Calculated properties

We ran r²SCAN on an O atom (neighbours Zn at 2.03 Å (which has 5 O), In at 2.16 Å (5 O), Zn at 2.17 Å (5 O), In at 2.27 Å (5 O); 2.69 Å from the defect) at interstitial H (charge -1; as H on metal; nearest metals In at 1.9 Å, In at 2.0 Å, Zn at 3.3 Å, Zn at 3.3 Å and Ga at 3.3 Å) in amorphous InGaZnO4 (a-InGaZnO4) (remark: such values missed their lab check; a learned potential made the glass; usually not the lowest form at this charge) and found that its ¹⁷O C_Q is 4.61 MHz and its quadrupolar asymmetry parameter η_Q is 0.14. We ran PBEsol ΔSCF on r²SCAN+rVV10 geometries on an F atom (bonded to W; F-W 1.86 Å) of intact adsorbed WF6 on hydroxylated monoclinic HfO2(-111) surface (2.3 terminal OH/nm², 2.3 bridging OH/nm²) (coverage 0.76 × 10¹⁴ cm⁻²) (remark: not checked against measurements) and found that its F 1s core-level shift with respect to W-bound F in gaseous WF6 is -3.37 eV. When interstitial Ti in C (space group Fd-3m) (neutral, 1e20 defects/cm³) is calculated with HSE06 (partly with r²SCAN force constants) + T-matrix and Boltzmann transport (remark: the same calculation in r2SCAN missed its lab check; from a small supercell, whose images affect the defect strongly), the average phonon-defect scattering rate at 4 THz is 1.2 ns⁻¹, the average phonon-defect scattering rate at 6 THz is 8.6 ns⁻¹, the average phonon-defect scattering rate at 8 THz is 64 ns⁻¹, the average phonon-defect scattering rate at 12 THz is 200 ns⁻¹, the average phonon-defect scattering rate at 16 THz is 230 ns⁻¹ and the average phonon-defect scattering rate at 24 THz is 230 ns⁻¹. We ran rev-vdW-DF2//r²SCAN+rVV10 on the reaction [C5H9O2]* + Ru(tmm)(CO)3 → [C5H9O2]Ru(tmm)(CO)2* + CO (Ru(tmm)(CO)3 = tricarbonyl(trimethylenemethane)ruthenium) at a full inhibitor layer of pivalic acid (bound by tBuCOOH → C5H9O2* + ½ H2; 3.8 per nm²), less one molecule per cell, on clean (0001) surface of ruthenium (supercell area of 1.57 nm²) (remark: not checked against measurements; from a constrained structure, not a true saddle; the products lie above the transition state) and found that its energy of the transition state with respect to the separated reactants is 0.64 eV. When one Mo atom on free-standing monolayer 1H-MoSe2 with a vacancy of one Mo and all its six Se neighbours is calculated with rev-vdW-DF2 on r²SCAN+rVV10 geometries (remark: the same calculation in r2SCAN+rVV10 missed its lab check; the empty opening is metastable), the adsorption energy at the most stable site, relative to the isolated atom (positive = bound) is 7.46 eV, the saddle-point energy for permeation relative to the free atom is -6.79 eV, the relative energy of the deepest site (zero: adatom on pristine sheet) is -6.35 eV and the energy at the top of the pass-through path measured from the adatom state on the pristine monolayer is -5.68 eV. When the gas-phase reaction ZrMe → Zr + Me is calculated with CCSD(T)//PBE0-D3(BJ) (remark: not checked against measurements; a ground state's spin is unsure; spin-orbit coupling is treated only roughly), the bond dissociation energy at 298 K (as an enthalpy) is 247.3 kJ/mol. When Cl on O's site in amorphous In-Zn oxide (In:Zn = 5:1) is calculated with HISS (remark: a learned potential made the glass; not checked against measurements; some sites trap no further electrons; some of its traps are shallow in r2SCAN, and may ionise in a larger cell), the standard deviation of the ε(+1/-1) transition level across defect sites is 0.26 eV. When interstitial oxygen (O_i) in cubic yttrium sesquioxide (space group Ia-3) (charge +1, spin 1/2, about C1 symmetry, nucleus: O with 4 Y at 2.25 to 2.32 Å, 2.75 Å from the atom with the most spin) is calculated with DD-PBE0 on HSE06 geometries, the ¹⁷O Fermi contact term is -0.99 MHz, the oxygen-17 anisotropic hyperfine constant b, defined by A∥ = a + 2b is -3.44 MHz, the ¹⁷O nuclear quadrupole coupling e²Qq/h is -0.82 MHz and the net unpaired spin inside the atomic Voronoi polyhedron is 0.018 electrons. When the TaO(OH)⁺ + O + 2e⁻ channel in electron ionization of gaseous TaO2(OH) is calculated with r²SCAN-D4//ωB97X-D3(BJ) (remark: not checked against measurements), the thermochemical onset at 0 K is 14.29 eV. We ran harmonic transition-state theory on RPBE//rev-vdW-DF2 on CHNH2* dissociation to CNH2* + H* on Ni-terminated δ-Ni2Si(100) (cell axes ordered b < a < c) and found that its log10 of the rate constant of the forward reaction in s⁻¹ at 200 °C is 8.2, its log10 of the rate constant of the forward reaction in s⁻¹ at 300 °C is 9.3, its log10 of the rate constant of the forward reaction in s⁻¹ at 400 °C is 10.0 and its log10 k_b (s⁻¹ per site, unit coverages) at 300 °C is 12.0. We ran ωB97M-V with measured sublimation enthalpies and rev-vdW-DF2's formation energy of the solid on the reaction Ni(EtCp)2(g) + 2/3 Si3H8(g) → NiSi2(s) + 2 cyclo[C(CCH2)CHCHCHCH](g) + 17/3 H2(g) (remark: this method missed its lab check) and found that its enthalpy change of the reaction at 298 K is 3.62 eV. We ran r²SCAN+rVV10 on O2 on Se's site in free-standing monolayer PdSe2 (pentagonal) (remark: the carrier is lower when delocalised; the same atoms are lower as another defect; such values missed their lab check) and found that its (+1/0) level relative to the valence band maximum is -0.60 eV, its (+1/0) level's depth below the conduction band minimum is 2.21 eV and its Fermi-level position of the +1/0 charge-state transition, with the vacuum level as zero is -6.21 eV. We ran PBEsol ΔSCF on HSE06 geometries on an N atom (bonded to 3 Si at 1.70 to 1.80 Å; 5.7 Å into the amorphous Si3N4 from the interface) in a stack of layer of SiO2 on top of Si3N4 (remark: atoms' shifts narrowly missed their lab check; one small model of the interface) and found that its N 1s core-electron binding energy shift (ΔCEBE), with the a-Si3N4 interior average set to zero is -0.30 eV, its N 1s binding energy shift without final-state screening, measured from the average line inside the amorphous Si3N4 is -0.34 eV and its N 1s final-state shift vs. the mean BE inside the a-Si3N4 layer is 0.04 eV. We ran r²SCAN on Rh-site Ta at the (111) ISF in cubic Rh (elemental rhodium) (space group Fm-3m) (remark: this method missed its lab check) and found that its change in fault energy per 1% of sites, estimated for a dilute random solid solution is -16.5 mJ/m². We ran r²SCAN+rVV10 on rev-vdW-DF2 geometries on an ordered monolayer of the alcohol C4H10O (R-OH → RO* + H*, R = butyl, H* on a surface anion) on clean alpha-Al2O3 (0001) (remark: not checked against measurements; a small difference, which magnifies errors; at one density or more, protons moved, so the layer isn't quite the equation's product; at one density or more, a surface atom has sunk, which raises the work function, and another form may be as low) and found that its reaction energy per additional molecule as coverage goes from 2.56 to 3.41 nm⁻² (negative if favourable) is -2.0 eV and its reaction energy per additional molecule as coverage goes from 3.41 to 5.11 nm⁻² (negative if favourable) is -1.7 eV. When the TiSi(210) surface reaction CH3I* → CH3* + I* (Si-terminated slab, cell edges b < c < a) is calculated with rev-vdW-DF2, the transition-state C–I bond length for the bond being broken is 2.66 angstrom, the rigid-slab imaginary frequency at the first-order saddle point, given as a positive number is 340 1/cm, the transition-state net Bader charge of the adsorbate is -0.33 e and the ΔE_ZPE‡ for the forward reaction is -0.06 eV. When the nitrogen–nitrogen complex (N_O–N_O) in hexagonal lanthanum sesquioxide (space group P-3m1) (most favourable atomic arrangement for each defect charge) is calculated with HSE06 (remark: the supercell may bias an open shell's anisotropy; not checked against measurements), the strain derivative of the defect formation energy, dE_f/dε, for biaxial tension in the (001) plane, q = +2, E_F at the VBM is -104 meV/%, the strain derivative of the defect formation energy for uniaxial stress along [100] (tensile strain positive), charge state +2, E_F at the VBM, minimum over defect orientations is -33 meV/% and the maximum strain derivative of the defect formation energy over orientations, uniaxial tension along [100], charge state +2, Fermi level at the VBM is -8 meV/%. When the reaction Ir(EtCp)* → Ir(cyclo[C(CHCH3)CHCHCHCH])* + H* on Si-terminated IrSi(011) (axes b < a < c) is calculated with optB88-vdW//rev-vdW-DF2 (remark: this method puts whole depositions too far uphill), the energy change of the surface reaction, each species adsorbed on its own is -0.25 eV. We ran ωB97M-V//ωB97X-D3(BJ) on the gas-phase dissociative ionization e⁻ + HOF → OF + H⁺ + 2 e⁻ (remark: not checked against measurements) and found that its thermochemical onset at 0 K is 17.59 eV. We ran PBEsol ΔSCF on r²SCAN+rVV10 geometries on a C atom (in C12H11Mo; bonded to 2 C, and to 3 Mo of the surface) of reacted Mo(C6H6)2 (split into C12H11Mo (on Mo) and H (on Mo)) on bare Mo(110) (coverage 0.89 per nm²) (remark: its lab check passed, but had no case like this; other products may be lower) and found that its carbon 1s electron binding energy below the Fermi level after calibration against a single experimental peak is 283.79 eV. We ran HSE06 on the magnesium–oxygen complex (Mg_Si–O_N) in β-trisilicon tetranitride (charge 0, spin 1/2, on the N site with 3 Si at a mean 1.74 Å, about C1 symmetry, nucleus: Mg with 3 N at 1.91 to 2.00 Å and 1 O at 1.96 Å, part of the defect, 2.0 Å from the atom with the most spin) (remark: the sign means little, as η is near 1) and found that its ²⁵Mg quadrupolar coupling constant C_Q is -9.56 MHz and its electric field gradient asymmetry parameter is 1. We ran HSE06 on V_O defect in amorphous In-Ga-Zn oxide, In/Ga/Zn = 10/1/1 (8-site average, local environment of the O site: 3 In) (remark: a learned potential made the glass; not checked against measurements; the RPA puts such levels lower in energy; leaves out sites that trap nothing; some of its traps are shallow in r2SCAN, and may ionise in a larger cell) and found that its depth of the ε(+2/0) transition level below the CBM, after any downhill hop at each charge is -0.61 eV. We ran r²SCAN on r²SCAN+rVV10 geometries on a Si atom (in C3H10NSi; bonded to N and 3 C) of reacted SiMe3(NHSiMe3) (split into C3H9Si (on O) and C3H10NSi (on Zr)) on clean (-111)-oriented monoclinic ZrO2 surface (coverage 0.75 × 10¹⁴ cm⁻²) (remark: other products may be lower) and found that its ground-state q_Bader(Si) is 2.85 e, its Bader charge on core-ionised Si, counting the hole's positive charge is 2.10 e and its Bader electrons gained by the adsorbate upon core-hole creation (overestimates the charge transfer) is 0.18. When B19 AuCd (space group Pmma) is calculated with LAK (remark: not checked against measurements), the spin-summed Fermi surface area is 32.9 Å⁻², the average carrier speed at the Fermi level is 15.3 ×10⁵ m/s and the density of states at the Fermi level is 0.256 states/(eV atom).